Q: What does DFT (PBEsol) give for silver on the magnesium site (site 2 of 2) in intermetallic Mg₄NiZn (#69) (sublattice concentration 1/16)?
A: The DOS within ~0.4 eV of E_F is 0.416 states/eV per atom.